Calculated properties

A Pb substitutional on Ga in indium gallium zinc oxide in R3m (orientationally averaged, ordered configuration, +1 charge state, without scattering by free carriers) was studied in HSE06 (partly with r2SCAN force constants) + T-matrix and Boltzmann transport (remark: the same calculation in r2SCAN missed its lab check on dopants that give free carriers; the defect's scattering is probably a little low; the real, disordered material conducts heat much less well), where its threshold defect concentration (lowering the lattice thermal conductivity at 300 K by 10%) equals 2.7e+19 cm⁻³ and its threshold defect concentration (lowering the lattice thermal conductivity at 300 K by 50%) equals 5.9e+20 cm⁻³.

A defect pair of a P substitutional on Si and a Si vacancy in α-quartz silica (lowest-energy configuration for each charge state) was studied in HSE06 hybrid DFT (remark: the supercell may bias an open shell's anisotropy; depends on the cell's size; not checked against measurements), where its lowest principal value of the elastic dipole (positive if it expands the crystal) (charge 0) equals -25.8 eV, its middle principal value of the elastic dipole (positive if it expands the crystal) (charge 0) equals 1.9 eV and its highest principal value of the elastic dipole (positive if it expands the crystal) (charge 0) equals 10.1 eV.